First-principles data

hybrid DFT (HSE06) run on oxygen vacancy (V_O) in the vicinity of the β-Ga2O3(-201)/amorphous Al2O3 interface, 4.4 Å deep in the a-Al2O3 layer measured from interface 2, bonded to 3 Al (remark: one site in one model; one charge is only metastable; this method missed its lab check) finished: vertical level above valence band of β-Ga2O3 (charge 0 to +1) = 3.08 eV, lattice relaxation energy following the vertical 0 → +1 transition = 1.51 eV, ΔQ (+1/0) = 2.9 amu^½ Å